Computed values

formula, symmetry, case, method, remark, core-level O 1s binding-energy shift (relative to the perfect crystal) [eV], initial-state part of the O 1s shift (relative to the perfect crystal) [eV]
quartz (SiO2), P3_221, "S on the O site neighboring a vacant Si site (S_O–Va_Si), charge +2, atom: O with 1 S at 1.57 Å and 1 Si at 1.71 Å, 1.5 Å from the defect", r2SCAN ΔSCF, such values missed their lab check; an unsure alignment, 2.87, 3.34